First-principles data

At the B3LYP-D4/C-PCM level, the third transition state in the aqueous cleavage of the Si-O bond of Si(OH)3-OSiH3 (a cluster model of SiO2) by water (helped by H3PO4) (3 further explicit waters, etchant at 1 mol/L, associative path; at this point: H transfer) shows a Si-O distance (bond to the leaving group) of 1.889 Å and a magnitude of the imaginary frequency of 271 cm-1.